First-principles data

At the HISS level, a neutral N vacancy defect (next to 2 Hf, 2 Ti and 2 Zr) in hafnium zirconium titanium nitride Hf3Zr3Ti2N8 in #8 (48 atoms/cell) shows a density of electronic states g(E) within roughly 0.4 eV on either side of the Fermi level of 0.289 states/eV per atom. According to DFT (PBEsol), 4H-RuBaO3 has a density of electronic states g(E) within roughly 0.4 eV on either side of the Fermi level of 0.603 states/eV per atom. According to WC, a neutral Ti antisite on the Pd site in Ti-Rh-Pd compound TiRh2Pd in #123 (32 atoms/cell) has a density of electronic states g(E) within roughly 0.4 eV on either side of the Fermi level of 0.789 states/eV per atom. At the DFT (PBEsol) level, a Ge-for-C substitution (next to 4 Si) in TiTa2Si2C5 in #156 (1-in-15 replacement) shows a density of electronic states g(E) within roughly 0.4 eV on either side of the Fermi level of 0.316 states/eV per atom. At the hybrid DFT (HSE06) level, a neutral Hf antisite on the Mo site in hafnium titanium molybdenum silicide HfTiMoSi6 in #3 (36 atoms/cell) shows a density of electronic states g(E) within roughly 0.4 eV on either side of the Fermi level of 0.225 states/eV per atom. At the hybrid DFT (HSE06) level, Sc substituting for Y in Mg6YTi in P4/mmm (1 in 4) shows a density of electronic states g(E) within roughly 0.4 eV on either side of the Fermi level of 0.479 states/eV per atom, a near-E_F spin polarization of -10.72 %, a total spin magnetic moment of the cell of 10.57 μB and a maximum site-projected spin moment of 1.858 μB. According to r2SCAN+SOC, C substituting for N in La6Sn2NO in Fm-3m (1 in 4) has a density of electronic states g(E) within roughly 0.4 eV on either side of the Fermi level of 0.699 states/eV per atom. According to DFT (PBEsol), Ni2Y7TeSe in #44 has a density of electronic states g(E) within roughly 0.4 eV on either side of the Fermi level of 0.919 states/eV per atom and a mixing energy relative to Y7Ni2Te2 and Y7Ni2Se2 in the Imm2 structure of 1.352 meV atom⁻¹. According to rev-vdW-DF2, an In-for-Mg substitution (site 2 of 2) in Sr-Mg-Pt compound SrMg2Pt in #160 (25% In substitution) has a density of electronic states g(E) within roughly 0.4 eV on either side of the Fermi level of 0.523 states/eV per atom. At the hybrid DFT (HSE06) level, a neutral In vacancy defect in copper indium chromium sulfide CuInCrS4 in #74 (28 atoms/cell) shows a density of electronic states g(E) within roughly 0.4 eV on either side of the Fermi level of 0.252 states/eV per atom, a near-E_F spin polarization of 61.63 %, a total spin magnetic moment of the cell of 5.001 μB and a maximum site-projected spin moment of 2.721 μB. According to r2SCAN+D3(BJ), a neutral Pt vacancy defect (site 1 of 5) in Pt5Se8Te2 in #156 (45 atoms/cell) has a density of electronic states g(E) within roughly 0.4 eV on either side of the Fermi level of 0.299 states/eV per atom. According to DFT (r2SCAN), an Au-for-Zn substitution in Ca-Pt-Zn-Al compound CaPtZnAl2 in #107 (1-in-9 replacement) has a density of electronic states g(E) within roughly 0.4 eV on either side of the Fermi level of 0.459 states/eV per atom. According to r2SCAN+SOC, a neutral Sc vacancy in LaY2ScIn4 in R-3m (32-atom cell) has a density of electronic states g(E) within roughly 0.4 eV on either side of the Fermi level of 0.623 states/eV per atom. According to vdW-DF3-opt1, A15 SnMo3 has a density of electronic states g(E) within roughly 0.4 eV on either side of the Fermi level of 0.592 states/eV per atom. According to DFT (PBEsol), a neutral W vacancy (site 1 of 2) in TaW2CrN4 in P1 (32-atom cell) has a density of electronic states g(E) within roughly 0.4 eV on either side of the Fermi level of 0.417 states/eV per atom, a near-E_F spin polarization of 7.12 %, a total spin magnetic moment of the cell of 0.651 μB and a maximum site-projected spin moment of 1.638 μB. At the rSCAN level, Bi substituting for Ta (3-fold site) in Ta2NbN3 in P-6 (1 in 12) shows a density of electronic states g(E) within roughly 0.4 eV on either side of the Fermi level of 0.142 states/eV per atom.